Simulation summary

Ga6ScTi5 (No. 12)
functional: DFT-r2SCAN
ρλ along the worst axis: 20.6 ×10⁻¹⁶ Ω m²
current spin polarization: 10 %

Ca8Ir2Sr (No. 12)
functional: DFT-r2SCAN
ρλ along the worst axis: 34.5 ×10⁻¹⁶ Ω m²

Ge2LaPt (No. 71)
functional: DFT-r2SCAN
ρλ along the worst axis: 44.3 ×10⁻¹⁶ Ω m²

Pd5PbSi (P4/mmm)
functional: DFT-r2SCAN
ρλ along the worst axis: 36.4 ×10⁻¹⁶ Ω m²

Y4Ir2Zn (R-3m)
functional: DFT-r2SCAN
ρλ along the worst axis: 14.6 ×10⁻¹⁶ Ω m²

Au2MnSn (No. 123)
functional: DFT-r2SCAN
ρλ along the worst axis: 16.0 ×10⁻¹⁶ Ω m²
current spin polarization: 9 %

AlBa2Ga4Ge3 (No. 115)
functional: DFT-r2SCAN
ρλ along the worst axis: 114 ×10⁻¹⁶ Ω m²

GaIr2Sr2Zn (No. 72)
functional: DFT-r2SCAN
ρλ along the worst axis: 132 ×10⁻¹⁶ Ω m²